Task: estimate the r2SCAN+rVV10 with HSE06 band edges result for interstitial Si in Ge4Se3S (space group P-1) (an ordered alloy) (remark: a charge may not be stable; a lower state may be missing).
Answer: trap level Et − Ev (+4/+2) 0.07 eV and trap depth Ec − Et (+4/+2) 1.39 eV

Q: What does HSE06 on r2SCAN geometries give for an O atom (bonded to 3 In at 2.07 to 2.22 Å) in amorphous indium zinc oxide with an atomic In:Zn ratio of 5:1 (quenched sample no. 4, free of defects) (remark: such values missed their lab check; a learned potential made the glass)?
A: The ¹⁷O NMR quadrupolar coupling parameter C_Q is 5.80 MHz.

Q: What does optB88-vdW//rev-vdW-DF2 give for CH2 adsorbed on Ir(111) precovered with 3.1 acac per nm² (1.61 nm² cell, acac: acetylacetonate) (remark: the same calculation in rev-vdW-DF2 missed its lab check on clean surfaces; the layer rearranges into a lower form than its reference; an adsorbed state may be short-lived; the layer has a lower arrangement that the search missed; the search may have missed a lower arrangement of the layer; the clean surface's cell may differ in width)?
A: The ΔΔE_ads vs. clean surface (positive = weaker binding) is 0.39 eV.

Task: estimate the r²SCAN result for an O vacancy with added S near the interface of orthorhombic Hf0.5Zr0.5O2(100) on amorphous SiO2 (0.7 Å into the orthorhombic Hf0.5Zr0.5O2 from interface 1) (remark: one site in one model; a lower state of another sort isn't counted; the defect moves or rebonds away from this site; includes a wider rearrangement of the stack; not checked against measurements).
Answer: binding energy (positive if bound) relative to a free S atom (Fermi level at the VBM of orthorhombic Hf0.5Zr0.5O2) 5.72 eV

Task: estimate the r2SCAN+rVV10 on rev-vdW-DF2 geometries result for an ordered monolayer of the carboxylic acid C7H5F9O2 (R-COOH → RCOO* + ½ H2, R = 1H,1H,2H,2H-perfluorohexyl) on bare (110)-oriented molybdenum surface (coverage 2.86 molecules nm⁻², 1 per surface cell) (remark: not checked against measurements; a carboxylate has bent over, and binds through its carbon too).
Answer: reaction energy per molecule relative to the uncoated surface and gas-phase molecules (negative = favorable) -2.90 eV

Task: estimate the HSE06 result for a complex of antisite P on the In sublattice and antisite P on the In sublattice in indium phosphide (InP) (charge +1, spin 1/2, about C1 symmetry, nucleus: P with 3 In at 2.55 to 2.56 Å and 1 P at 2.63 Å, with the most spin) (remark: this charge is never the stable one).
Answer: Voronoi spin population of the atom 0.331 electrons, spin-up minus spin-down s occupation in the atom's PAW sphere 0.046 electrons, p-projected spin magnetization within the atom's PAW sphere 0.151 electrons and d contribution to the site's PAW-sphere spin magnetisation 0.003 electrons

Q: What does r²SCAN give for an O atom (bonded to 3 In and 1 Ga at 1.88 to 2.30 Å) in amorphous indium gallium oxide with an atomic In:Ga ratio of 2:1 (quenched sample no. 5, free of defects) (remark: such values missed their lab check; a learned potential made the glass)?
A: The ¹⁷O NMR quadrupolar coupling parameter C_Q is 2.02 MHz and the EFG asymmetry parameter η is 0.84.

Q: What does r2SCAN ΔSCF give for an Al atom (bonded to 1 O at 1.82 Å and 8 Ti at 2.70 to 3.16 Å; bonded to the added O; in the electrode's outer plane) at interstitial O (1.8 Å into the amorphous HfO2 from the electrode's outer plane) in a stack of Ti3AlC(001)–amorphous HfO2–Ti3AlC(001) junction (remark: atoms' shifts narrowly missed their lab check; one small model of the interface; the stack's own moments are left out)?
A: The Fermi-level-referenced Al 2p binding energy (calibrated with one measured line) is 72.67 eV.

Q: What does r²SCAN give for an O atom (bonded to 3 In; 3.67 Å from the defect) at two interstitial H from a split H2 (charge 0; as one H on metal and a hydroxyl; the metals nearest to either H are In at 1.7 Å, Zn at 2.5 Å, Ga at 2.6 Å, In at 2.6 Å and Ga at 3.0 Å) in non-crystalline In–Ga–Zn oxide with [In]:[Ga]:[Zn] = 2:1:1 (remark: not checked against measurements; a learned potential made the glass; the structure isn't a minimum in HSE06; with the core hole its sign may differ)?
A: The O 1s XPS binding energy shift (initial-state approximation) referenced to the mean of all O sites in the defect-free film is -0.39 eV and the O 1s binding energy shift without final-state effects, relative to the same atom in the absence of the defect is 0.00 eV.

Task: estimate the HSE06-D3(BJ)//r2SCAN+rVV10 result for the reaction Al-O-H* + GaMe3 → Al-O-GaMe2* + CH4 (next cycle's ligand exchange; following O-H* + AlMe3 → O-AlMe2* + CH4 and then O-AlMe2* + H2O → O-AlMe(OH)* + CH4 and then O-AlMe(OH)* + H2O → O-Al(OH)2* + CH4; the grafted Al is bonded to one O and one OH of the surface) on α-cristobalite SiO2(101) with 4.9 single silanols per nm² (1.63 nm² cell) (remark: not checked against measurements; the reference surface relaxed to a lower form; the starting fragment isn't quite the equation's).
Answer: reactant adsorption energy (negative if bound) -1.08 eV, ΔE_rxn (separated reactants → separated products) -1.92 eV, energy of the adsorbed products relative to the separated reactants, prior to desorption -2.15 eV and desorption energy of the gas-phase product 0.23 eV

Task: estimate the DD-PBE0 on HSE06 geometries result for a complex of a N vacancy and Zn at the Ga position in gallium nitride (GaN) (charge +1, spin 1/2, about Cs symmetry, nucleus: Zn with 3 N at 1.95 to 1.96 Å, part of the defect, 3.5 Å from the atom with the most spin) (remark: this charge is never the stable one; the isotropic part lacks core polarization).
Answer: isotropic hyperfine coupling constant of ⁶⁷Zn -3.52 MHz and Zn-67 anisotropic HFCC A_dip (A∥ = A_iso + 2A_dip) 3.37 MHz

Task: estimate the RPBE//rev-vdW-DF2 result for Al(C2H5)3 adsorbed on Al-terminated γ-TiAl(110) precovered with 6.6 I per nm² (1.37 nm² cell) (remark: the same calculation in rev-vdW-DF2 missed its lab check on clean surfaces; the surface itself rearranges; an adsorbed state may be short-lived; it may split as it lands; may include a further rebuilding of the surface; it binds differently on the clean surface).
Answer: ΔΔE_ads vs. clean surface (positive = weaker binding) 0.16 eV

Task: estimate the RPBE ΔSCF on r2SCAN+rVV10 geometries result for a Cl atom (bonded to Si) of intact adsorbed SiH2Cl2 on bare W(110) (coverage 0.88 per nm²) (remark: not checked against measurements; at best metastable, as a reacted form is lower).
Answer: Cl 2p3/2 BE shift (after adding the work function of the surface without adsorbates, reference: Cl attached to Si in SiH2Cl2 vapor) -2.58 eV

Task: estimate the rev-vdW-DF2//r2SCAN+rVV10 result for the reaction GeH3SiH3(g) → GeH2SiH3* + H* (dissociative adsorption) at neighbouring atoms of two dimers in one row (bare Si and bare Si) on otherwise H-covered Si(001) with a (2×1) reconstruction (periodic surface cell, 2.36 nm²) (remark: r2SCAN+rVV10 missed its lab check on barriers).
Answer: activation energy from the adsorbed state 0.05 eV, apparent barrier referenced to separated reactants -0.58 eV, Ea,rev 2.16 eV and overall barrier height, largest energy difference between any state and a later, higher one 0.05 eV

Task: estimate the ωB97M-V/SMD//B3LYP-D4 with 12 explicit outer waters result for [TaO(C6H4NO2)(OH)3]⁻ in aqueous solution (octahedral, singlet, ligand bound by 1 carboxyl O and 1 ring N; ligand, in any protonation state: picolinate).
Answer: total intrinsic atomic orbital (IAO) charge on the outer waters -0.26 e

Q: What does r2SCAN+rVV10 give for the MeCpPtMe3 + clean Ru(0001) adsorption system (adsorbed without dissociation, 0.99/nm²) (remark: partly dissociated, with a bond stretched by over 18%; at best metastable, as a reacted form is lower in r2SCAN+rVV10)?
A: The Q_Bader(adsorbate), net is -1.00 e and the adsorbate-induced work function change is -1.16 eV.

Task: estimate the rev-vdW-DF2 result for Si2H6 adsorbed on Si-terminated CoSi2(111) precovered with 2.7 (Cp) per nm² (cell cross-section 1.49 nm^2) (remark: the search may have missed a lower arrangement of the layer).
Answer: r_max(Si–H), adsorbate-internal bonds 1.50 angstrom and Si-Si bond length of the adsorbed species 2.35 angstrom

Q: What does r²SCAN give for an O atom (bonded to 3 In; 2.77 Å from the defect) at two interstitial H from a split H2 (charge 0; as one H on metal and a hydroxyl; the metals nearest to either H are In at 1.9 Å, In at 2.0 Å, In at 2.5 Å, In at 2.6 Å and In at 2.7 Å) in non-crystalline In–Ga–Zn oxide with [In]:[Ga]:[Zn] = 10:1:1 (remark: such values missed their lab check; a learned potential made the glass)?
A: The ¹⁷O NMR quadrupolar coupling parameter C_Q is 4.95 MHz and the EFG asymmetry parameter η is 0.06.

Task: estimate the r2SCAN+rVV10 result for the etch step CCl4(g) → CCl3 (near the surface, with no covalent bond to it) + Cl (on 1 Ti), with the surface's Ti-O and Ti-O parted, where the CCl3 is held as a cation (CCl4 breaking its C-Cl bond) on bare TiO2 anatase (001) (1.28 nm^2 surface supercell) (remark: the saddle may be that of another motion; the surface is metastable, as it has a lower form).
Answer: Bader charge on the reacting Ti atom in the transition state 2.26 e, Bader charge on the reacting O atom in the transition state -1.09 e, Bader charge on the reacting C atom in the transition state 0.46 e and Bader charge on the reacting Cl atom in the transition state -0.61 e

Q: What does G0W0@ωB97X-D3(BJ)//ωB97X-D3(BJ) give for gaseous W(C6H6)(CO)3 (name: (benzene)tricarbonyltungsten) (remark: not checked against measurements)?
A: The IE of occupied level 1, numbered from the top with degenerate levels merged is 7.3 eV, the IE of occupied level 2, numbered from the top with degenerate levels merged is 11.2 eV, the IE of occupied level 3, numbered from the top with degenerate levels merged is 13.3 eV, the IE of occupied level 4, numbered from the top with degenerate levels merged is 13.8 eV, the IE of occupied level 5, numbered from the top with degenerate levels merged is 14.4 eV and the IE of occupied level 6, numbered from the top with degenerate levels merged is 14.7 eV.

Task: estimate the HSE06 result for F at an interstitial site in wurtzite cadmium selenide (space group No. 186).
Answer: shortest F–Cd bond length, q = +1 2.22 angstrom

Q: What does HSE06 give for Ru on Sn's site in rutile SnO2 (space group P42/mnm) (charge 0, spin 1, about D2h symmetry, nucleus: Ru with 6 O at 1.98 to 2.01 Å, part of the defect and with the most spin) (remark: transition-metal guests' couplings missed their lab check; the orbital term is left out, and may be large)?
A: The smallest-magnitude principal value of the ¹⁰¹Ru hyperfine tensor is 41.6 MHz, the intermediate-magnitude principal value of the ¹⁰¹Ru hyperfine tensor is 99.0 MHz, the largest-magnitude principal value of the ¹⁰¹Ru hyperfine tensor is 99.4 MHz and the core-polarisation contribution to A_iso(Ru-101) is 21.9 MHz.

Q: What does B3LYP-D4/C-PCM with no outer waters give for [TiCl(OH)2(H2O)3](aq) (doublet state, octahedral geometry)?
A: The bond length d(Ti-Cl) is 2.532 angstrom, the shortest Ti–O(hydroxide) distance is 1.876 angstrom, the maximum Ti–O bond length to a hydroxide ligand is 1.940 angstrom, the shortest titanium–water bond length is 2.166 angstrom and the d_max(Ti–OH2) is 2.283 angstrom.

Task: estimate the r2SCAN+rVV10//rev-vdW-DF2 result for SiOCH(CH3)2* dissociation into CH3CH(CH3)O* and Si* on the Si/Ti-terminated Ti5Si3(0001) surface (remark: the same calculation in rev-vdW-DF2 missed its lab check; run without spin, with rev-vdW-DF2's change with spin added; the program warned about an electronic state).
Answer: Ea from the adsorbed reactant 0.41 eV

Task: estimate the ωB97M-V/SMD//B3LYP-D4 result for the cleavage of the Si–Si bond in the Si cluster model Si(SiH3)F2-SiH3 by aqueous F⁻ (etchant at 1 mol/L, no additional explicit waters, associative path) (remark: this method missed its lab check; no saddle was found, so a constrained structure stands in for it; with so few waters the separated reactants lie too high, so the etchant seems too reactive).
Answer: electronic energy of the first transition state (Si-F bond formation) relative to the separated reactants -6.9 kJ/mol and electronic energy of transition state 2, where the silicon–silicon bond breaks, relative to infinitely separated reactants -46.8 kJ/mol

Task: estimate the rev-vdW-DF2 result for cyclo[CH2CH2CH2CH2CH] adsorbed on Pt(111).
Answer: adsorbate net charge from Bader charge analysis 0.11 e, Δφ on adsorption at 1.29 nm² per adsorbate -0.68 eV and highest harmonic vibrational frequency of the adsorbate 2998 cm-1

Q: What does r2SCAN+rVV10 on rescaled rev-vdW-DF2 geometries give for Sc in place of one Al atom in the top plane of the Al-terminated θ-CuAl2(001) surface (remark: the same calculation in rev-vdW-DF2 missed its lab check on pure metals; run without spin, though it may be magnetic)?
A: The E_sub (Sc replacing Al, solid Sc and Al as references) is -0.84 eV and the energy of segregation from the corresponding site 4.7 Å deep to this site (negative if favorable) is -0.02 eV.

Task: estimate the PBEsol + harmonic transition-state theory on rescaled r2SCAN geometries and vibrations result for migration of the He interstitial in titanium monosilicide (TiSi) (space group No. 62) ([010] direction (fastest transport), He partial pressure 1 bar, extrapolated from infinite dilution, compounds not considered) (remark: not checked against measurements).
Answer: log₁₀ of the permeability Φ (atoms m⁻¹ s⁻¹) at 100 °C -39.1, log₁₀ of the permeability Φ (atoms m⁻¹ s⁻¹) at 400 °C -14.7 and log₁₀ of the permeability Φ (atoms m⁻¹ s⁻¹) at 800 °C -3.3

Task: estimate the optB86b-vdW on r2SCAN geometries result for interstitial Cr in Ta5N6 (space group P63/mcm) (remark: not checked against measurements).
Answer: solution energy of Cr relative to bulk Cr 1.91 eV

Q: What does r2SCAN+rVV10 give for the band of the antisymmetric Si-C stretch of CH3 bonded to Si (mixed with the rock of CH3 bonded to Si; the lower in wavenumber of 2 such; 2 modes per cell) at the reacting site after the step SiMe3Cl → SiMe3* + Cl* on clean TiN(100) slab (supercell cross-section 1.2 nm²) (remark: the product may have lower forms)?
A: The average length of the stretching bonds is 1.881 angstrom, the Cartesian IFC between the bonded atoms in the bond direction is 13.3 eV/Å² and the band composition (share of the assigned motion) is 54 %.

Q: What does PBEsol give for Co at the In position in cubic indium oxide (In site (S6), charge +1, total moment 1 μB)?
A: The Co–O distance to the 6 nearest O neighbors is 1.94 angstrom.

Task: estimate the r²SCAN result for interstitial hydrogen in amorphous indium tin oxide (In:Sn = 9:1) (+1 charge state, OH with O bonded to In×3 (2.21/2.32/2.35 Å), d(H···O) = 1.75 Å to the next O) (remark: a learned potential made the glass; this method's wavenumbers just missed their lab check).
Answer: harmonic O-H stretching frequency 3254 cm-1, length of the O–H bond 0.988 angstrom and Bader net charge on hydrogen 0.60 e